Task: estimate the r²SCAN result for Sr4LaO(BO3)3 (Cm).
Answer: ε_s 10.4

Task: estimate the r2SCAN+rVV10 result for In2Se2Te (R-3m, No. 166).
Answer: V/N 27.1 Å³ per atom

Task: estimate the r2SCAN+rVV10 result for Cd5S4Te (P3m1, No. 156).
Answer: net spin moment 0.00 μB per atom

Q: What does r2SCAN+rVV10 give for Cd3STe2 (Cc, No. 9)?
A: The bulk modulus is 48 GPa.

Task: estimate the r²SCAN result for Ca16Ge16N31P(11-1) surface (C2, No. 5).
Answer: specific surface energy 1.29 J m-2

Q: What does r²SCAN give for SbTe2Tl(10-17) surface (R-3m, No. 166)?
A: The specific surface energy is 0.20 J m-2.

Q: What does r²SCAN give for La3MgO (Pm-3m, No. 221)?
A: The heat of formation is -1.31 eV/atom.

Q: What does a learned potential (on structures that it relaxed and DFT didn't) give for bixbyite In2O3 (ion: Cu, by: interstitial, directions: 1)?
A: The copper interstitial migration energy along the most favorable pathway (machine-learning potential) is 0.33 eV.